With GGA-PBEsol, we obtain for IrRhCo2 (Cm) a minimum first-shell coordination distance d_min of Rh of 2.528 angstrom and a largest Rh–ligand distance in the first coordination shell of 2.624 angstrom. With GGA-PBE, we obtain for LiAg3Rh2O6 (No. 12) a minimum first-shell coordination distance d_min of Rh of 2.003 angstrom and a largest Rh–ligand distance in the first coordination shell of 2.005 angstrom.